[HSE06@PBE] HfSSe (P3m1), -0.75% uniaxial strain along [1-100]: theoretical direct gap E_g,dir = 2.451 eV
[DFT (PBE)] Hf₂MoTi (Fm3̄m): near-E_F spin polarization = 22.61 %, Hill-averaged shear modulus G_H = 36.68 GPa, Hill Young's modulus E_H = 100.6 GPa, elastic constant C11 = 171.8 GPa, elastic constant C12 = 110.4 GPa, elastic constant C44 = 41.27 GPa